Computed values

compound; case; theory; remark; ⁷¹Ga quadrupolar coupling constant C_Q [MHz]
low-density a-InGaZnO₄ (ρ = 4.75 g/cm³); "Ga atom (bonded to 4 O; 3.90 Å from the defect) at an O vacancy holding one H (charge -1; as H on metal; the missing O was bonded to 1 In and 2 Ga; nearest metals Ga at 1.6 Å, Ga at 1.8 Å, In at 2.3 Å, Zn at 3.2 Å and Zn at 3.2 Å)"; LAK on r2SCAN geometries; "such values missed their lab check; a learned potential made the glass; metals trap two of the electrons, and in HSE06 such forms are almost never as stable as charge +1; the sign means little, as η is near 1"; 12.7